First-principles data

With r2SCAN, we obtain for rhombohedral Cr2MnGeSe6 in #146 a m_e* of 2.50 m_e.
With r2SCAN, we obtain for tetragonal RhFeMn2 in #119 a Mn 3d contribution to N(E_F) in states per eV per Mn atom of 0.29, a Fe 3d contribution to N(E_F) in states per eV per Fe atom of 0.63 and a Rh 4d contribution to N(E_F) in states per eV per Rh atom of 0.21.
Calculations on tetragonal Bi2Sc2Ca2P in #139 with r2SCAN+rVV10 yield a σ_abs/V for a small spherical nanoparticle in water at λ = 400–700 nm of 12 μm²/μm³ and a σ_abs/V for a small spherical nanoparticle in water at λ = 700–1350 nm of 4.9 μm²/μm³.
Calculations on Ba2CaSb2 in P21/c with r2SCAN+rVV10 yield a hole effective mass m_h* at 23° to the [101] axis of 1.5 m_e, a b-axis hole effective mass of 4.0 m_e and a hole effective mass m_h* at 12° to the [10−1] axis of 4.5 m_e.
With r2SCAN+U, we obtain for cubic VTa3Ba4O12 in #229 a total magnetic moment per atom of 0.10 Bohr magnetons per atom.
Calculations on rhombohedral TaLi2SbO6 in #146 with r2SCAN + spin-orbit coupling yield a SOC-induced valence-band spin splitting of 2 meV, a magnitude of the conduction-band spin splitting of 0.00 meV and a linear spin-splitting coefficient of the conduction band of 0.08 eV Å.
With r2SCAN, we obtain for tetragonal Ga2Cu2La in #129 a Fermi-level density of states of 0.58 per eV per atom.
Calculations on monoclinic CuLiF3 in #9 with r2SCAN+U yield an energy above the convex hull of 14 meV/atom and a theoretical density of 4.10 g cm⁻³.